{"formula": "Pbam Y4C5(010) on Fm-3m Li2Se(111)", "xc": "r²SCAN+rVV10", "remark": "this method failed a lab check: work of separation", "work per unit area to separate the interface into two free surfaces [J/m2]": 1.27}